Computed values

## SrAuN [No. 129]
vdW-DF-C09 results
density of states N(E) averaged over approximately EF ± 0.4 eV: 0.729 states/eV per atom

## Ti2Pt2Pd [P4/mbm], neutral H interstitial, 30-atom cell
rMS-RPBEl results
density of states N(E) averaged over approximately EF ± 0.4 eV: 0.621 states/eV per atom

## YFeSi [No. 129], neutral vacancy on the iron sublattice (V_{Fe}), 24 atoms per supercell
r2SCAN+rVV10 results
density of states N(E) averaged over approximately EF ± 0.4 eV: 0.770 states/eV per atom

## ZnAg [Fd-3m]
optB88-vdW results
density of states N(E) averaged over approximately EF ± 0.4 eV: 0.264 states/eV per atom